{"compound": "clean (0001) surface of ruthenium", "system": "C atom (bonded to 3 H and N; one of 2 alike) of intact adsorbed SiMe3(NMe2), coverage 0.99 per nm²", "method": "r2SCAN+rVV10", "shortest C–H bond [Å]": 1.09, "distance from C to its farthest bonded H neighbor [Å]": 1.11, "d_C-N [Å]": 1.48, "height relative to the topmost heavy atom of the surface before adsorption [Å]": 2.8}
{"compound": "α-cristobalite SiO₂(101) surface with 4.9 single silanol groups per nm²", "system": "C atom (in C7H13HfN2; bonded to 3 H and N; one of 2 alike) of the adsorbed product of the step O-Hf(C5H5)(NMe2)2* + NH3 → O-Hf(C5H5)(NH2)(NMe2)* + HNMe2 (earlier: HfCp(NMe2)3 binds at O-H and loses NMe2 as HNMe2), coverage 0.61 per nm²", "method": "r2SCAN+rVV10", "remark": "the product may have lower forms", "shortest C–H bond [Å]": 1.09, "distance from C to its farthest bonded H neighbor [Å]": 1.10, "d_C-N [Å]": 1.45, "height relative to the topmost heavy atom of the surface before adsorption [Å]": 2.8}
{"compound": "Mo(110)-(2×1)-O (θ = 1/2, 3-fold hollow sites)", "system": "C atom (bonded to 3 H and N; one of 8 alike) of intact adsorbed Sn(NMe2)4, coverage 0.89 per nm²", "method": "r2SCAN+rVV10", "shortest C–H bond [Å]": 1.09, "distance from C to its farthest bonded H neighbor [Å]": 1.10, "d_C-N [Å]": 1.45, "height relative to the topmost heavy atom of the surface before adsorption [Å]": 4.5}
{"compound": "aminated m-HfO₂(001) with 3.8 bridging NH₂/nm² and 3.8 bridging OH/nm²", "system": "C atom (in C6H18HfN3; bonded to 3 H and N; one of 6 alike) of the adsorbed product of the step N-H* + Hf(NMe2)4 → N-Hf(NMe2)3* + HNMe2, coverage 0.95 per nm²", "method": "r2SCAN+rVV10", "remark": "the surface is metastable, as it has a lower form; the product may have lower forms", "shortest C–H bond [Å]": 1.09, "distance from C to its farthest bonded H neighbor [Å]": 1.11, "d_C-N [Å]": 1.44, "height relative to the topmost heavy atom of the surface before adsorption [Å]": 1.9}
{"compound": "bare non-crystalline InGaZnO₄", "system": "C atom (in C6H18N3Si; bonded to 3 H and N; C-N 1.48 Å) of reacted SiH(NMe2)3 (split into C6H18N3Si (on O and Zn) and H (on Ga)), coverage 0.86 per nm²", "method": "r2SCAN+rVV10", "remark": "one small patch, and a learned potential made the glass; other products may be lower", "shortest C–H bond [Å]": 1.09, "distance from C to its farthest bonded H neighbor [Å]": 1.10, "height relative to the topmost heavy atom of the surface before adsorption [Å]": 0.7}
{"compound": "clean RuAl(110) surface", "system": "C atom (in C2H5N; bonded to 2 H and N, and to Ru of the surface) of reacted Ta(NMe2)5 (split into C8H24N4Ta (on Al and Ru), C2H5N (on Al and Ru) and H (on Ru)), coverage 1.00 per nm²", "method": "r2SCAN+rVV10", "remark": "other products may be lower", "shortest C–H bond [Å]": 1.08, "distance from C to its farthest bonded H neighbor [Å]": 1.09, "d_C-N [Å]": 1.39, "distance from adsorbate C to the bonded surface Ru atom [Å]": 2.12, "height relative to the topmost heavy atom of the surface before adsorption [Å]": 2.1}
{"compound": "pristine α-Al₂O₃(0001)", "system": "C atom (bonded to 3 H and N; one of 6 alike) of intact adsorbed SiH(NMe2)3, coverage 0.73 per nm²", "method": "r2SCAN+rVV10", "shortest C–H bond [Å]": 1.09, "distance from C to its farthest bonded H neighbor [Å]": 1.11, "d_C-N [Å]": 1.44, "height relative to the topmost heavy atom of the surface before adsorption [Å]": 2.5}